Computed values

α-cristobalite SiO2(101) with 4.9 single silanols per nm², reaction O-SiH2(NHtBu)* + NH3 → O-SiH(NH2)(NHtBu)* + H2 (co-reactant's ligand exchange; following O-H* + SiH2(NHtBu)2 → O-SiH2(NHtBu)* + tBuNH2; the grafted Si is bonded to one O of the surface), 1.63 nm² cell | HSE06-D3(BJ)//r2SCAN+rVV10 | computed HOMO–LUMO gap of the thin slab before reaction (including surface states): 6.10 eV | E_HOMO (slab, vs. vacuum, before reaction): -7.13 eV | E_LUMO − E_vac of the slab before reaction: -1.03 eV | computed thin-slab E_g at the TS including surface states: 6.10 eV